Computed values

gaseous RuF3Cl, name: chlorotrifluororuthenium by B2GP-PLYP-D3(BJ)//ωB97X-D3(BJ) (remark: a ground state's spin is unsure) → ΔE_elec(singlet − quintet) 0.33 eV, relative electronic energy of the triplet (quintet = 0) 0.32 eV
gaseous RuH⁺, quintet, cation of: ruthenium monohydride by PBE0-D3(BJ)//ωB97X-D3(BJ) (remark: the singlet is spin-contaminated, so the true gap may differ much; a ground state's spin is unsure) → ΔE_elec(singlet − quintet) 0.49 eV
gaseous WH3⁺, quintet, rearranged, cation of: tungsten trihydride by B2GP-PLYP-D3(BJ)//ωB97X-D3(BJ) (remark: the singlet is spin-contaminated, so the true gap may differ much; a ground state's spin is unsure) → ΔE_elec(singlet − quintet) 0.49 eV
gaseous FeF(CO)4⁺, quintet, cation of: tetracarbonylfluoroiron by B2GP-PLYP-D3(BJ)//ωB97X-D3(BJ) (remark: a ground state's spin is unsure) → ΔE_elec(singlet − quintet) 0.19 eV, relative electronic energy of the triplet (quintet = 0) 0.49 eV
gaseous RuH2F⁺, quintet, rearranged, cation of: fluorodihydridoruthenium by B2GP-PLYP-D3(BJ)//ωB97X-D3(BJ) (remark: the singlet is spin-contaminated, so the true gap may differ much) → ΔE_elec(singlet − quintet) 0.78 eV
gaseous Mn(CO)4⁺, quintet, cation of: tetracarbonylmanganese by ωB97M-V//ωB97X-D3(BJ) (remark: the singlet is spin-contaminated, so the true gap may differ much; a ground state's spin is unsure) → ΔE_elec(singlet − quintet) 0.43 eV
gaseous RuMe⁺, quintet, cation of: methylruthenium by ωB97M-V//ωB97X-D3(BJ) (remark: the singlet is spin-contaminated, so the true gap may differ much; a ground state's spin is unsure) → ΔE_elec(singlet − quintet) 0.44 eV
gaseous Mo(iPrCp)H2⁻, quintet, anion of: dihydrido(isopropylcyclopentadienyl)molybdenum by PBE0-D3(BJ)//ωB97X-D3(BJ) (remark: the singlet is spin-contaminated, so the true gap may differ much; a ground state's spin is unsure) → ΔE_elec(singlet − quintet) 0.36 eV
gaseous RuCp⁻, quintet, anion of: (cyclopentadienyl)ruthenium by ωB97M-V//ωB97X-D3(BJ) (remark: the singlet is spin-contaminated, so the true gap may differ much; a ground state's spin is unsure) → ΔE_elec(singlet − quintet) 0.31 eV
gaseous MoMe(CO)⁻, quintet, anion of: carbonyl(methyl)molybdenum by B2GP-PLYP-D3(BJ)//ωB97X-D3(BJ) (remark: the singlet is spin-contaminated, so the true gap may differ much; a ground state's spin is unsure) → ΔE_elec(singlet − quintet) -0.27 eV
gaseous MoCp(CO)⁻, quintet, anion of: carbonyl(cyclopentadienyl)molybdenum by B2GP-PLYP-D3(BJ)//ωB97X-D3(BJ) (remark: the singlet is spin-contaminated, so the true gap may differ much; a ground state's spin is unsure) → ΔE_elec(singlet − quintet) -0.10 eV
gaseous Ru(acac)⁻, quintet, anion of: (acetylacetonato)ruthenium by PBE0-D3(BJ)//ωB97X-D3(BJ) (remark: the singlet is spin-contaminated, so the true gap may differ much) → ΔE_elec(singlet − quintet) 0.35 eV
gaseous RhS⁺, quintet, cation of: rhodium monosulfide by r2SCAN-D4//ωB97X-D3(BJ) (remark: the singlet is spin-contaminated, so the true gap may differ much) → ΔE_elec(singlet − quintet) 0.48 eV
gaseous TaI, name: tantalum monoiodide by ωB97M-V//ωB97X-D3(BJ) (remark: the singlet is spin-contaminated, so the true gap may differ much; a ground state's spin is unsure) → ΔE_elec(singlet − quintet) 0.19 eV
gaseous IrO⁺, quintet, cation of: iridium monoxide by r2SCAN-D4//ωB97X-D3(BJ) (remark: the singlet is spin-contaminated, so the true gap may differ much) → ΔE_elec(singlet − quintet) 0.61 eV
gaseous Ru(NH3), name: ammineruthenium by r2SCAN-D4//ωB97X-D3(BJ) (remark: the singlet is spin-contaminated, so the true gap may differ much; a ground state's spin is unsure) → ΔE_elec(singlet − quintet) 0.54 eV